Calculated properties

[rev-vdW-DF2] Al(acac)(CH3) adsorbed on Pt(111), acac: acetylacetonate: shortest interfacial Al–Pt bond, adsorbate Al to surface Pt = 2.47 Å, shortest interfacial C–Pt bond, adsorbate C to surface Pt = 2.14 Å, Al–C bond distance in the adsorbate = 2.30 Å, longest intra-adsorbate C-C bond length = 1.49 Å, max. Al-O bond length (adsorbate) = 1.83 Å, C–O bond distance in the adsorbate = 1.30 Å